Task: estimate the DFT-r2SCAN result for an O atom (bonded to 2 In and 1 Zn; 3.63 Å from the defect) at interstitial H (charge -1; as a hydroxyl; nearest metals In at 2.7 Å, In at 2.8 Å, In at 2.8 Å, Ga at 2.8 Å and Ga at 2.9 Å) in low-density a-InGaZnO₄ (ρ = 4.75 g/cm³) (remark: such values missed their lab check; a learned potential made the glass; it may ionize in a larger cell; metals trap two of the electrons, and in HSE06 such forms are almost never as stable as charge +1; includes a lasting rearrangement of the glass).
Answer: ¹⁷O QCC (C_Q) 5.28 MHz and EFG asymmetry parameter η 0.41